Ru(CH3)Cp(CO)2 adsorbed on Ru(0001) precovered with 6.3 CH3 per nm², in-plane cell area 1.59 nm² | r²SCAN+rVV10//rev-vdW-DF2 (remark: the same calculation in rev-vdW-DF2 missed its lab check on clean surfaces; the layer rearranges into a higher form than its reference, and a lower one may exist; the search may have missed a lower arrangement of the layer) | E_ads (negative if bound) -1.62 eV
a shorted capacitor of polar (Pca21) Hf0.5Zr0.5O2 (001) between Si-ended CoSi2(001) electrodes, 8 cation planes thick, ordered alloy, fluorite-type CoSi2 strained to fit the film, abrupt single-domain model, polarization counted from cubic fluorite, with 1/2 O removed for each outermost cation at its top interface | r²SCAN+rVV10 (remark: not checked against measurements; the electrode is strained by up to 5.1%) | change in mean electron barrier of both interfaces on polarization reversal (Pup − P_down) -0.28 eV | Eup − E_down per unit area 0.17 J/m^2 | top-electrode bias that makes the up and down polarization states degenerate, to first order -0.16 V
polar orthorhombic (Pca21) Hf0.5Zr0.5O2 with Ca on 6.25% of the cation sites and compensating vacancies on 3.12% of the O sites, clamped to the polar phase's (111) plane at +2% biaxial strain, in its own lowest orientation, one quasi-random Hf15Zr15Ca2O62 cell | DFT (r2SCAN) (remark: not checked against measurements) | smallest pseudocubic lattice constant 5.101 angstrom | bpc (apc ≤ bpc ≤ cpc) 5.148 angstrom | longest pseudocubic lattice parameter 5.306 angstrom
cubic trimolybdenum silicide in Pm-3n, freestanding 1.16 nm thick membrane with (100) surface orientation, made, slab of 9 atomic layers ending in molybdenum/silicon planes on both sides | RPBE on rescaled r²SCAN geometries (remark: not checked against measurements) | energy ΔE above the bulk crystal at T = 0 K with diamond-phase Si as the reservoir for atoms in excess of stoichiometry 0.326 eV per atom | excess energy normalized by nominal surface area (T = 0 K, extra atoms referred to diamond-phase Si) 2.05 J/m^2
fluorinated MgO(111) with 13.1 bridging F per nm² and 4.4 adsorbed HF per nm², surface area of 0.92 nm² per cell | rev-vdW-DF2//r²SCAN+rVV10 (remark: a rebuilt layer, which a real surface needn't reach) | shift of the vacuum level from the unmodified surface, relative to the potential deep in the slab -0.90 eV
wurtzite gallium(III) nitride, (O_N–Fe_Ga) defect complex, charge +1, spin 5/2, about Cs symmetry, nucleus: Ga with 4 N at 1.94 to 1.96 Å, 3.17 Å from the atom with the most spin, mean of 2 alike | PBEsol on HSE06 geometries | ⁶⁹Ga quadrupole coupling constant 6.43 MHz | site spin magnetisation (Voronoi-cell integration) 0.014 electrons
non-crystalline SiO2 bearing 4.1 surface OH groups per nm², reaction (O)2Al(OiPr)* + H2O → (O)2Al(OH)* + iPrOH (co-reactant's ligand exchange; following O-H* + AlMe2(OiPr) → O-AlMe(OiPr)* + CH4 and then O-H* + O-AlMe(OiPr)* → (O)2Al(OiPr)* + CH4; the grafted Al is bonded to two O, one OH and one Si of the surface), in-plane supercell area of 1.45 nm² | r²SCAN+rVV10 (remark: this method missed its lab check on barriers; one patch of a glass that a learned potential made) | activation energy Ea measured from the adsorbed state 0.37 eV | ETS relative to the separated reactants -0.91 eV | ΔE‡_rev (adsorbed products → TS) 0.65 eV | effective activation barrier E_eff (maximum height of any state above any preceding state, desorption included) 1.87 eV
ScF3(100) at its fivefold site, reaction Sc(PEt3)* + 3 F* → Sc vacancy + ScF3(PEt3)(g) at a top Sc atom (originally bonded to 5 F), 1.62 nm² cell | RPBE//r²SCAN+rVV10 (remark: not checked against measurements; includes a rearrangement of the surface; the vacancy's form may be peculiar to r2SCAN+rVV10) | energy to desorb the etch product 3.94 eV
Ge–Si bond oxidation by aqueous H2O2/NH3 in the GeH2(OH)-SiH3 cluster model of SiGe, 1 mol dm⁻³ preassociated etchant, 3 further water molecules treated explicitly, oxidation in more than one elementary step | ωB97M-V/C-PCM//B3LYP-D4 (remark: this method missed its lab check; the change with temperature is unreliable; ωB97M-V's barriers for Ge and SiGe are far above those from measured etch rates) | common logarithm of the transition-state theory (TST) rate per bond per second with 1 molar pre-associated etchant at 80 °C 1.8
rutile TiO2 supercell (16 formula units) with 1 B and 1 Ta substituting for Ti atoms, lowest in energy of the arrangements tried, cell shape and volume relaxed, space group P1 | DFT-LDA (remark: not checked against measurements; the rutile cell can't hold a distortion that may lower it) | computed Eg 1.96 eV
amorphous InGaZnO4 surface carrying 6.9 × 10¹⁴ OH/cm², band of the antisymmetric Si-O stretch of O bonded to Ga and Si (one mode per cell) at the reacting site after the step O-H* + O-Si(SiCl3)Cl2* → (O)2Si(SiCl3)Cl* + HCl (earlier: Si2Cl6 binds at O-H and loses Cl as HCl; SiCl3 = trichlorosilyl), in-plane cell area of 1.2 nm² | r²SCAN+rVV10 (remark: such values missed their lab check in r2SCAN+rVV10; one small patch, and a learned potential made the glass; the product may have lower forms) | harmonic vibrational wavenumber ν̃ 1014 1/cm | harmonic band position after H → D exchange 1014 1/cm
the gas-phase dissociative electron attachment e⁻ + TeCl(NEt2) → TeCl⁻ + NEt2 | B2GP-PLYP-D3(BJ)//ωB97X-D3(BJ) (remark: not checked against measurements) | thermochemical threshold at 0 K -0.25 eV
the aqueous cleavage of the Si-N bond of Si(OSiH3)(NH2)2-NHSiH3 (a cluster model of silicon oxynitride) by H2F3⁻, 3 further explicit waters, etchant at 1 mol/L, associative path | LC-ωPBE-D3(BJ)/SMD//B3LYP-D4 (remark: this method missed its lab check; probably overstates the barrier, as another protonated group would leave first; ωB97M-V's Si-N barriers are far below those from measured etch rates) | Gibbs free energy barrier at 25 °C (largest rise from the reactants or any preceding minimum) 61.5 kJ mol⁻¹ | decadic logarithm of the Eyring–Polanyi rate per bond in s⁻¹ at 25 °C with etchant at 1 mol dm⁻³ 2.0
reaction of the OH⁻ anion with Si(OSiH3)F2–OSiH3 (model compound for SiO2) that cleaves the Si–O linkage in water, 1 further explicit water, etchant at 1 mol/L, associative path | ωB97M-V/C-PCM//B3LYP-D4 (remark: this method missed its lab check; in ωB97M-V/SMD it lies below a neighboring minimum, so is no barrier from that side; with so few waters the separated reactants lie too high, so the etchant seems too reactive) | Gibbs energy of activation for TS1 measured from the separated reactants (Si-O formation and H transfer, 25 °C) 12.3 kJ mol⁻¹
bare Nb(110) following nitrogen adsorption, 6.5 × 10¹⁴ cm⁻² N added, reaction 1/2 N2(g) → N(surface), surface area of 0.92 nm² per cell | rev-vdW-DF2//r²SCAN+rVV10 (remark: r2SCAN+rVV10 missed its lab check; a rebuilt layer, which a real surface needn't reach) | mean reaction energy between zero coverage and this coverage -2.68 eV | mean energy change of the reaction on going from 4.3 nm⁻² to this coverage -2.49 eV
the gas-phase silylation Ni(tmeda)Cl2 + SiHCl3 → Ni(SiCl3)(tmeda)Cl + HCl, tmeda: tetramethylethylenediamine | r²SCAN-D4//ωB97X-D3(BJ) (remark: not checked against measurements; a ground state's spin is unsure) | enthalpy of reaction at 298 K 82.9 kJ mol⁻¹
a free-standing (-111) film of 5 cation layers cut from monoclinic (P21/c) ZrO2, with 6 H2O taken up on each face per 44 Å² cell | one-shot HSE06 on r²SCAN+rVV10 orbitals and geometries (remark: not checked against measurements; some molecules are loosely bound and turn easily; sensitive to the arrangement of H; the k-mesh can miss a band edge) | VBM depth below the mean vacuum level of the two faces 6.35 eV | electron affinity averaged over both surfaces 0.96 eV
amorphous SiO2 on an amorphous InGaZnO4 substrate (structural model 2), O atom (bonded to 1 Si at 1.60 Å and 1 In at 2.15 Å with an angle of 130°; 4.0 Å from the defect's centre; 0.5 Å into the amorphous SiO2 from the interface) at an O vacancy with 2 N in place of 2 O beside it (charge 0; 1.3 Å into the amorphous InGaZnO4 from the interface) in a stack | hybrid DFT (HSE06) (remark: one small model of the interface; includes a wider rearrangement of the stack; atoms move off their sites) | q_O (IAO, ground state) -0.90 e
monoclinic HfO2 in P21/c, Ta on Hf's site next to Zr on Hf's site, charge -1, spin 1, about C1 symmetry, nucleus: Hf with 7 O at 2.06 to 2.25 Å, 3.39 Å from the atom with the most spin | DD-PBE0 on HSE06 geometries (remark: hardly checked against measurements for such a metal; the isotropic part lacks core polarization) | A_iso(¹⁷⁷Hf) 8.42 MHz | axial part (A∥ − A_iso)/2 of the ¹⁷⁷Hf hyperfine tensor -0.20 MHz
4H-silicon carbide, (F_i–Al_Si) defect complex, 4H polytype, charge 0, on the Si site with 4 C at 1.88 to 1.89 Å, atom: Al with 1 F at 1.72 Å, 3 C at 1.92 to 1.95 Å and 3 Si at 2.62 to 2.64 Å, part of the defect | HSE06 ΔSCF on r²SCAN geometries (remark: such values missed their lab check, which had only other elements) | Al 2p BE shift referenced to the aluminum-on-silicon defect with charge -1 1.24 eV
bare rutile SnO2(110), reaction Sn* + 4 CH3SH(g) → Sn vacancy holding 4 H + Sn(SCH3)4(g) at a top Sn atom (originally bonded to 5 O), 1.29 nm² cell | r²SCAN+rVV10 (remark: this method missed its lab check on which materials etch; sensitive to the slab's thickness) | overall reaction energy, normalised to the number of atoms removed -2.19 eV
zircon-type hafnium orthosilicate, Mn_i defect | DFT (r2SCAN) | Bader charge of the Mn atom in charge state +4 1.93 e | Bader charge of the Mn atom in charge state +3 1.74 e | Bader charge of the Mn atom in charge state +2 1.44 e | Bader charge of the Mn atom in charge state +1 1.06 e | Bader charge of the Mn atom in charge state 0 0.74 e | Bader charge of the Mn atom in charge state -1 0.26 e
amorphous In-Ga-Zn-O (In:Ga:Zn = 1:4:1), Zn atom (bonded to 4 O at 1.88 to 1.97 Å), defect-free, melt-quenched sample 7 | r²SCAN with semicore states (remark: such values missed their lab check; a learned potential made the glass) | electric quadrupole interaction constant C_Q(⁶⁷Zn) 14.9 MHz
Ga2Se2Te quintuple layer of α-In2Se3 type (Te-Ga-Se-Ga-Se from the top), initialized polar with the tetrahedrally coordinated metal underneath the octahedrally coordinated one, then relaxed | HSE06 on r²SCAN+rVV10 geometries (remark: not checked against measurements; another form is lower than the polar one) | vertical 2D polarization (up is positive) -7.39 pC/m | ΔV (vacuum above minus vacuum below) -0.835 V